Calculated properties

compound & case & functional & electronic energy of the sextet relative to the doublet [eV] \\
\hline
gaseous MnCp(CO)2(NCMe)⁺ & doublet, cation of: (acetonitrile)dicarbonyl(cyclopentadienyl)manganese & PBE0-D3(BJ)//ωB97X-D3(BJ) & 0.64 \\